{"compound": "CaMg2Ag", "space_group": "P4/nmm", "method": "r2SCAN meta-GGA", "n(Ag 4d) per atom summed over filled states": 9.9, "band center ε_4d − EF of occupied Ag states [eV]": -5.30}